Computed values

[MACE-MPA-0 (machine-learned potential)] NbTi2Zr2N5 (space group C2/m, #12): bulk modulus K = 260 GPa
[PBEsol] SnAuCu (space group I4/mmm, #139), (100) surface, slab thickness = 8.1 Å (remark: doubtful: the k-mesh, or the interpolation on it, may be too coarse): density of states N(E) averaged over approximately E_F ± 0.2 eV = 0.324 states/eV per atom
[TPSS] cadmium pyrovanadate (space group C2/m, #12), (110) surface, slab thickness = 16.6 Å (remark: doubtful: it includes the strain energy of another functional's geometry): specific surface energy = 0.4 J m-2
[LDA] InGaSe2 (space group P63mc), sheet, 2 layers: electron band mass = 0.13 m_e
[PBEsol] potassium yttrium tetrafluoride (space group R-3m, #166), (11-20) surface, slab thickness = 5.9 Å: VBM depth below vacuum = 7.9 eV
[PBE] AuLi2Ge (space group F-43m, #216): density of states N(E) averaged over approximately E_F ± 0.4 eV = 0.250 states/eV per atom
[MACE-MPA-0+D3(BJ) (machine-learned potential)] Sn3S2Se4 (space group Cm, #8), two-dimensional structure, 1-layer: ΔH_f = -0.4 eV/atom
[PBEsol] TiHfSi2 (space group P2_1/m, #11), (010) surface, slab thickness = 3.7 Å: specific surface energy = 2.2 J m-2
[MACE-MPA-0 (machine-learned potential)] TiSiN2O (space group Cc, #9), (010) surface, slab thickness = 11.6 Å: specific surface energy = 1.2 J m-2
[LDA] Na3BN2 (space group P2_1/c, #14), neutral boron self-interstitial (B_i), vs. pure elements, 24 atoms/cell (remark: doubtful: it includes the strain energy of another functional's geometry): defect formation energy = 2.6 eV
[PBE+rVV10L] Sn2Ir (space group Fm-3m, #225): ΔH_f = -0.3 eV/atom
[MACE-MPA-0+D3(BJ) (machine-learned potential)] BiSb3Se3Te3 (space group Cm, #8): bulk modulus K = 33 GPa